LDA gives tetragonal BaGa2SiN4 (I-42m) (remark: doubtful: it includes the strain energy of another functional's geometry) a heat of formation of -0.8 eV per atom.
r²SCAN gives tetragonal HfNbO4 (I41md) (remark: doubtful: two programs disagree under PBEsol) a heat of formation of -3.2 eV per atom.
r²SCAN gives rhombohedral ordered Sn0.25Ge0.75S0.5Se0.5 (R3m) (remark: doubtful: it relaxed to a cell whose proportions differ from the given one's by over 8%) a heat of formation of -0.2 eV per atom.
GGA-PBEsol gives Ga7N3Sb4 (R3) a heat of formation of 0.0 eV per atom.
r²SCAN gives rhombohedral Ga2In5As2Sb5 (R3m) a heat of formation of -0.3 eV per atom.
GGA-PBEsol gives orthorhombic Ba2TiOS3 (Immm) a heat of formation of -2.2 eV per atom.
r²SCAN predicts that orthorhombic Sc3As2S (Immm) has a heat of formation of -1.8 eV per atom.
AM05 predicts that tetragonal LaPtGe2Si (I4mm) has a heat of formation of -0.8 eV per atom.